Simulation summary

We ran OFR2 on Ni5Au (P4/mmm) and found that its net magnetization is 0.50 μB per atom. When Rh2Ni3 (I4/mmm) is calculated with HSE06 (remark: doubtful: the cell isn't fully relaxed), the net magnetization is 1.06 μB per atom.